compound; symmetry; system; observed; theory; remark; result
GdGa2; P6/mmm; (10-11) surface, 10.8 Å film; -; r2SCAN meta-GGA; -; "DOS within ~0.2 eV of E_F 0.395 states/eV per atom; electron spin polarization in an energy window around E_F 4.24 %; maximum atom-resolved spin moment 7.164 μB"
MoVPtSe₆; -; neutral Se vacancy (Vac_{Se}) (next to 2 Mo and 1 V) in a sheet, 27-site supercell, all Δμ = 0 relative to the elemental phases; -; DFT (PBEsol); -; E_f 2.62 eV
ZnK₃F₆; #2; substitutional O on the F site (O_{F}) (site 1 of 3), 1 of 18 replaced; -; r2SCAN meta-GGA; -; "average distance from the impurity site to its closest neighbour 1.444 Å; change in average atomic volume -0.100 %"
MoSSe; R3m; -; -; MS1; -; m_e* 0.63 mₑ
CrIr2; P-62m; (10-10) surface, 18.5 Å film; -; r2SCAN meta-GGA; doubtful: it includes the strain energy of another functional's geometry; surface energy per unit area 2.23 J/m2
MgY8S4; I4/m; (101) surface, 3.7 Å film; -; DFT-LDA; -; DOS within ~0.2 eV of E_F 1.452 states/eV per atom
Ti6Ga2C; P-62m; -; -; r2SCAN meta-GGA; -; DOS within ~0.4 eV of E_F 0.760 states/eV per atom
MnPt4Zn3; Pmmm; -; -; r2SCAN meta-GGA; -; "ρ 14.92 g/cm^3; average nearest-neighbour interatomic distance 2.670 Å; lattice parameter along the a axis 3.506 Å; b-axis lattice constant 4.053 Å; lattice constant c 8.078 Å; average distance d_avg from Pt to the 12 nearest atoms 2.738 Å"
ordered Ba₁.₅Ca₀.₅Mg; #123; (101) surface, 8.2 Å thick film; -; r2SCAN meta-GGA; -; "average nearest-neighbour interatomic distance 3.683 Å; film thickness (nucleus to nucleus) 6.941 Å; shortest interatomic distance d_min 3.636 Å"
purple plague (AuAl2); Fm-3m; Mo substituting for Au, 25% Mo; -; r2SCAN meta-GGA; -; "lattice parameter along the a axis 6.041 Å; mean dopant–neighbour distance over the 8 closest atoms 2.584 Å; change in average atomic volume 1.810 %"
CuCd2GaTe4; I-42m; -; -; PBEsol+D3; -; hole effective mass m_h* harmonically averaged over directions 0.119 mₑ
GaNiZr; #189; (101̄0) surface, 11.8 Å thick film; -; vdW-DF2; -; DOS within ~0.2 eV of E_F 0.745 states/eV per atom
CsMgTlTe2; C2/m; (010) surface, 4.7 Å film; -; AM05; -; valence band maximum below the vacuum level 3.66 eV
Al₂HgSe₂; #12; -; -; AM05; -; calculated VBM–CBM gap 1.16 eV
LiIrSn4; Fmmm; Au substituting for Li, 1 in 4; -; DFT-LDA; -; DOS within ~0.4 eV of E_F 0.278 states/eV per atom
Ga₄V₂Ca; #139; neutral Ca-on-Ga antisite defect (Ca_{Ga}), 28 atoms per supercell; -; HSE06 hybrid DFT; -; DOS within ~0.4 eV of E_F 0.446 states/eV per atom
CoAuAgSn2; P3m1; (11-20) surface, 6.5 Å film; -; DFT (PBEsol); doubtful; magnetic moment 0.03 μB per atom
AuKCl₂; #12; (010) surface, 14.8 Å thick film; -; r2SCAN meta-GGA; -; "average nearest-neighbour interatomic distance 2.478 Å; film thickness (nucleus to nucleus) 12.09 Å; shortest interatomic distance d_min 2.272 Å"
MgHg4STe4; Imm2; neutral S vacancy, 50-atom cell; -; DFT (PBEsol); -; calculated energy gap between occupied and unoccupied states 0.197 eV
CrTi₂Zr₂N₅; #139; (110) surface, 8.7 Å thick film; -; DFT (PBEsol); -; vacuum work function 2.72 eV
Sr₄SbBr₅; #12; -; -; DFT (PBEsol); -; calculated E_g^dir 1.402 eV
Bi₃As₅Se₁₂; #6; -; -; mTASK; -; hole effective mass m_h* harmonically averaged over directions 0.849 mₑ
Sn₂Cd₃MgO₈; #6; -; -; HLE16; -; "calculated width of the largest electronic gap close to E_F 2.227 eV; calculated energy gap between occupied and unoccupied states 2.227 eV"
pyrite-type PbO₂; -; substitutional Ni on the Pb site (Ni_{Pb}), 1 of 8 replaced; -; DFT (PBEsol); -; ΔE_sub 2.02 eV
EuBi2O4Br; P4/mmm; Ti substituting for Eu, 1 in 4; -; SevenNet-0 (machine-learned potential); -; ΔE_sub -0.32 eV
VNbTi; #129; (110) surface, 6.7 Å thick film; -; DFT (PBEsol); -; vacuum work function 4.67 eV
Ru₄MnV₅; #123; -; -; SevenNet-0 (machine-learned potential); -; formation enthalpy -0.27 eV per atom
Ga3AlP4; I-42m; Se substituting for P, 1 in 16; -; revTPSS; doubtful: it includes the strain energy of another functional's geometry; ΔE_sub 0.68 eV
Au₃Pd₉La₆Si₂Sb₁₀; #3; long dopant–dopant distance; -; r2SCAN meta-GGA; -; d_min(Si–Si) 6.405 Å
SnO₂; #62; (100) surface, 9.2 Å thick film; bulk SnO2 (rutile, P42/mnm): band gap 3.5 eV; HISS; -; calculated E_g^dir 2.979 eV
Al₂Rb₂SeS₃; #6; -; -; PET-MAD-S 1.6 (machine-learned potential); -; enthalpy of mixing ΔH_mix from the Ama2 end members RbAlS₂ and RbAlSe₂ -2.367 meV atom⁻¹
InCuNiHf; #164; neutral Hf-on-Cu antisite defect (Hf_{Cu}), 32-site supercell, all Δμ = 0 relative to the elemental phases; -; HSE06 hybrid DFT; doubtful: it includes the strain energy of another functional's geometry; E_f 2.37 eV